First-principles data

an independent-particle absorption spectrum (r2SCAN, shifted to HSE06's gap) run on La3YO6 (space group R-3), gap: HSE06, wavelength: 589, thickness: 500 finished: calculated optical absorption edge minus bandgap = 0.34 eV, index of refraction at 589 nm = 1.96, birefringence value (Δn) at λ = 589 nm = 0.009